{"compound": "Fe3PdAl4", "space_group": "P2/m", "method": "r2SCAN", "formation energy [eV per atom]": -0.38}
{"compound": "Cu2TlKCl4", "space_group": "I222", "method": "r²SCAN+rVV10", "electron effective mass [electron masses]": 2.60}